{"compound": "amorphous InGaZnO_x (In/Ga/Zn molar ratio 1/3/6)", "system": "Ga atom (bonded to 4 O; 3.59 Å from the defect) at interstitial H (charge -1; as H on metal; nearest metals Zn at 1.7 Å, Ga at 1.9 Å, Zn at 2.1 Å, Ga at 2.4 Å and Zn at 2.9 Å)", "method": "r2SCAN", "remark": "not checked against measurements; a learned potential made the glass; usually not the lowest form at this charge; without the cell's charged background, about 0.2 eV higher per unit of positive charge; with the core hole its sign may differ", "Ga 1s binding energy shift without final-state effects, relative to the Ga average in the defect-free film [eV]": 0.31, "initial-state contribution to the Ga 1s binding energy shift, referenced to the same atom with no defect present [eV]": -0.01}
{"compound": "amorphous InGaZnO₄ with a low mass density of 5.53 g cm⁻³", "system": "Ga atom (bonded to 4 O; 3.16 Å from the defect) at interstitial H (charge +1; as a hydroxyl; nearest metals Zn at 2.4 Å, Ga at 2.7 Å, Zn at 2.8 Å, Ga at 2.8 Å and Zn at 2.9 Å)", "method": "r2SCAN", "remark": "not checked against measurements; a learned potential made the glass; without the cell's charged background, about 0.2 eV higher per unit of positive charge; with the core hole its sign may differ", "Ga 1s binding energy shift without final-state effects, relative to the Ga average in the defect-free film [eV]": 0.16, "initial-state contribution to the Ga 1s binding energy shift, referenced to the same atom with no defect present [eV]": 0.03}
{"compound": "amorphous Ga-Zn oxide (Ga:Zn = 1:1)", "system": "Ga atom (bonded to 4 O; 3.85 Å from the defect) at interstitial H (charge -1; as a hydroxyl; nearest metals Zn at 2.4 Å, Zn at 2.5 Å, Ga at 2.6 Å, Zn at 2.7 Å and Ga at 2.9 Å)", "method": "r2SCAN", "remark": "not checked against measurements; a learned potential made the glass; metals trap two of the electrons; without the cell's charged background, about 0.2 eV higher per unit of positive charge; with the core hole its sign may differ", "Ga 1s binding energy shift without final-state effects, relative to the Ga average in the defect-free film [eV]": 0.37, "initial-state contribution to the Ga 1s binding energy shift, referenced to the same atom with no defect present [eV]": -0.05}
{"compound": "amorphous InGaZnO_x (In/Ga/Zn molar ratio 1/1/4)", "system": "Ga atom (bonded to 4 O; 3.13 Å from the defect) at an O vacancy with one H 3.8 Å away (charge -1; as H on metal; the missing O was bonded to 1 In, 1 Ga and 2 Zn; the metals nearest to the vacant site are Zn at 1.6 Å, In at 1.6 Å, Zn at 2.1 Å, Zn at 2.4 Å and Ga at 2.9 Å)", "method": "r2SCAN", "remark": "not checked against measurements; a learned potential made the glass; it may ionize in a larger cell; metals trap two of the electrons, and in HSE06 such forms are almost never as stable as charge +1; without the cell's charged background, about 0.2 eV higher per unit of positive charge; with the core hole its sign may differ", "Ga 1s binding energy shift without final-state effects, relative to the Ga average in the defect-free film [eV]": 0.44, "initial-state contribution to the Ga 1s binding energy shift, referenced to the same atom with no defect present [eV]": -0.03}
{"compound": "amorphous form of Ga₂O₃", "system": "Ga atom (bonded to 5 O; 2.94 Å from the defect) at an O vacancy with one H 2.3 Å away (charge -1; as H on metal; the missing O was bonded to 3 Ga; the metals nearest to the vacant site are Ga at 1.0 Å, Ga at 1.7 Å, Ga at 3.0 Å, Ga at 3.5 Å and Ga at 3.6 Å)", "method": "r2SCAN", "remark": "not checked against measurements; a learned potential made the glass; metals trap two of the electrons; includes a lasting rearrangement of the glass; without the cell's charged background, about 0.2 eV higher per unit of positive charge; with the core hole its sign may differ", "Ga 1s binding energy shift without final-state effects, relative to the Ga average in the defect-free film [eV]": -0.13, "initial-state contribution to the Ga 1s binding energy shift, referenced to the same atom with no defect present [eV]": -0.41}
{"compound": "amorphous InGaO_x (In/Ga = 1/1)", "system": "Ga atom (bonded to 6 O; 3.34 Å from the defect) at interstitial H (charge +1; as a hydroxyl; nearest metals Ga at 2.5 Å, In at 2.6 Å, In at 2.9 Å, Ga at 3.1 Å and Ga at 3.2 Å)", "method": "r2SCAN", "remark": "not checked against measurements; a learned potential made the glass; without the cell's charged background, about 0.2 eV higher per unit of positive charge; with the core hole its sign may differ", "Ga 1s binding energy shift without final-state effects, relative to the Ga average in the defect-free film [eV]": -0.12, "initial-state contribution to the Ga 1s binding energy shift, referenced to the same atom with no defect present [eV]": 0.15}
{"compound": "amorphous GaZnO_x (Ga/Zn = 2/1)", "system": "Ga atom (bonded to 4 O; 3.28 Å from the defect) at interstitial H (charge -1; as H on metal; nearest metals Ga at 1.6 Å, Ga at 3.3 Å, Ga at 3.4 Å, Ga at 3.5 Å and Ga at 3.5 Å)", "method": "r2SCAN", "remark": "not checked against measurements; a learned potential made the glass; usually not the lowest form at this charge; without the cell's charged background, about 0.2 eV higher per unit of positive charge; with the core hole its sign may differ", "Ga 1s binding energy shift without final-state effects, relative to the Ga average in the defect-free film [eV]": -0.05, "initial-state contribution to the Ga 1s binding energy shift, referenced to the same atom with no defect present [eV]": 0.05}
{"compound": "amorphous GaZnO_x (Ga/Zn = 5/1)", "system": "Ga atom (bonded to 4 O; 3.73 Å from the defect) at an O vacancy (charge 0; the missing O was bonded to 3 Ga; nearest metals Ga at 1.6 Å, Ga at 1.6 Å, Ga at 2.9 Å, Zn at 3.7 Å and Ga at 3.7 Å)", "method": "r2SCAN", "remark": "not checked against measurements; a learned potential made the glass; with the core hole its sign may differ", "Ga 1s binding energy shift without final-state effects, relative to the Ga average in the defect-free film [eV]": -0.31, "initial-state contribution to the Ga 1s binding energy shift, referenced to the same atom with no defect present [eV]": -0.34}
{"compound": "amorphous InGaO_x (In/Ga = 1/5)", "system": "Ga atom (bonded to 5 O; 3.70 Å from the defect) at an O vacancy holding one H (charge +1; as H on metal; the missing O was bonded to 3 Ga; nearest metals Ga at 1.9 Å, Ga at 2.1 Å, Ga at 2.4 Å, Ga at 3.4 Å and Ga at 3.6 Å)", "method": "r2SCAN", "remark": "not checked against measurements; a learned potential made the glass; includes a lasting rearrangement of the glass; without the cell's charged background, about 0.2 eV higher per unit of positive charge; with the core hole its sign may differ", "Ga 1s binding energy shift without final-state effects, relative to the Ga average in the defect-free film [eV]": 0.46, "initial-state contribution to the Ga 1s binding energy shift, referenced to the same atom with no defect present [eV]": 0.04}
{"compound": "amorphous GaZnO_x (Ga/Zn = 1/5)", "system": "Ga atom (bonded to 4 O; 2.54 Å from the defect) at interstitial H (charge +1; as a hydroxyl; nearest metals Zn at 2.4 Å, Ga at 2.5 Å, Zn at 2.6 Å, Zn at 2.6 Å and Zn at 2.8 Å)", "method": "r2SCAN", "remark": "not checked against measurements; a learned potential made the glass; includes a lasting rearrangement of the glass; without the cell's charged background, about 0.2 eV higher per unit of positive charge; with the core hole its sign may differ", "Ga 1s binding energy shift without final-state effects, relative to the Ga average in the defect-free film [eV]": 0.28, "initial-state contribution to the Ga 1s binding energy shift, referenced to the same atom with no defect present [eV]": 0.19}
{"compound": "amorphous InGaZnO_x (In/Ga/Zn molar ratio 10/1/1)", "system": "Ga atom (bonded to 6 O; to 5 O without the defect; 2.84 Å from the defect) at interstitial H (charge -1; as a hydroxyl; nearest metals In at 2.5 Å, In at 2.7 Å, In at 2.8 Å, Ga at 2.8 Å and Ga at 2.9 Å)", "method": "r2SCAN", "remark": "not checked against measurements; a learned potential made the glass; it may ionize in a larger cell; metals trap two of the electrons, and in HSE06 such forms are almost never as stable as charge +1; without the cell's charged background, about 0.2 eV higher per unit of positive charge; with the core hole its sign may differ", "Ga 1s binding energy shift without final-state effects, relative to the Ga average in the defect-free film [eV]": -0.36, "initial-state contribution to the Ga 1s binding energy shift, referenced to the same atom with no defect present [eV]": -0.25}
{"compound": "amorphous InGaO_x (In/Ga = 2/1)", "system": "Ga atom (with a share of the trapped electrons; neighbours O at 1.87, 1.95 and 1.97 Å; nearest metal In at 2.65 Å; 1.81 Å from the defect) at an O vacancy holding one H (charge -1; as H on metal; the missing O was bonded to 2 In and 1 Ga; nearest metals In at 1.6 Å, Ga at 1.8 Å, In at 2.2 Å, In at 3.5 Å and In at 3.5 Å)", "method": "r2SCAN", "remark": "not checked against measurements; a learned potential made the glass; it may ionize in a larger cell; metals trap two of the electrons, and in HSE06 such forms are almost never as stable as charge +1; without the cell's charged background, about 0.2 eV higher per unit of positive charge; with the core hole its sign may differ", "Ga 1s binding energy shift without final-state effects, relative to the Ga average in the defect-free film [eV]": 0.13, "initial-state contribution to the Ga 1s binding energy shift, referenced to the same atom with no defect present [eV]": 0.11}
{"compound": "amorphous InGaZnO_x (In/Ga/Zn molar ratio 1/4/1)", "system": "Ga atom (bonded to 4 O; 3.76 Å from the defect) at an O vacancy holding one H (charge -1; as H on metal; the missing O was bonded to 3 Ga; nearest metals Ga at 1.5 Å, Ga at 2.1 Å, Ga at 2.4 Å, Ga at 3.7 Å and Ga at 3.8 Å)", "method": "r2SCAN", "remark": "not checked against measurements; a learned potential made the glass; metals trap two of the electrons, and in HSE06 such forms are almost never as stable as charge +1; without the cell's charged background, about 0.2 eV higher per unit of positive charge; with the core hole its sign may differ", "Ga 1s binding energy shift without final-state effects, relative to the Ga average in the defect-free film [eV]": -0.08, "initial-state contribution to the Ga 1s binding energy shift, referenced to the same atom with no defect present [eV]": 0.01}
{"compound": "amorphous InGaZnO_x (In/Ga/Zn molar ratio 3/2/1)", "system": "Ga atom (bonded to 4 O; 3.42 Å from the defect) at an O vacancy holding two H (charge 0; as two H on metals; the missing O was bonded to 1 In, 1 Ga and 1 Zn; nearest metals Ga at 1.8 Å, Zn at 1.9 Å, In at 2.2 Å, Ga at 3.2 Å and Ga at 3.5 Å)", "method": "r2SCAN", "remark": "not checked against measurements; a learned potential made the glass; with the core hole its sign may differ", "Ga 1s binding energy shift without final-state effects, relative to the Ga average in the defect-free film [eV]": 0.11, "initial-state contribution to the Ga 1s binding energy shift, referenced to the same atom with no defect present [eV]": -0.24}
{"compound": "amorphous In-Ga-Zn oxide (In:Ga:Zn = 2:1:1)", "system": "Ga atom (with a share of the trapped electrons; neighbours O at 1.84, 1.87 and 1.88 Å; nearest metal In at 2.64 Å; 1.71 Å from the defect) at an O vacancy with one H 2.3 Å away (charge -1; as H on metal; the missing O was bonded to 1 In and 2 Ga; the metals nearest to the vacant site are Ga at 1.7 Å, In at 1.7 Å, Ga at 2.2 Å, Zn at 3.2 Å and In at 3.2 Å)", "method": "r2SCAN", "remark": "not checked against measurements; a learned potential made the glass; it may ionize in a larger cell; metals trap two of the electrons, and in HSE06 such forms are almost never as stable as charge +1; without the cell's charged background, about 0.2 eV higher per unit of positive charge; with the core hole its sign may differ", "Ga 1s binding energy shift without final-state effects, relative to the Ga average in the defect-free film [eV]": 0.20, "initial-state contribution to the Ga 1s binding energy shift, referenced to the same atom with no defect present [eV]": 0.13}
{"compound": "amorphous In-Ga-Zn oxide (In:Ga:Zn = 3:1:1)", "system": "Ga atom (bonded to 4 O; 3.90 Å from the defect) at an O vacancy holding one H (charge +1; as H on metal; the missing O was bonded to 4 In; nearest metals In at 2.1 Å, In at 2.2 Å, In at 2.6 Å, In at 2.6 Å and In at 3.7 Å)", "method": "r2SCAN", "remark": "not checked against measurements; a learned potential made the glass; without the cell's charged background, about 0.2 eV higher per unit of positive charge; with the core hole its sign may differ", "Ga 1s binding energy shift without final-state effects, relative to the Ga average in the defect-free film [eV]": 0.62, "initial-state contribution to the Ga 1s binding energy shift, referenced to the same atom with no defect present [eV]": 0.26}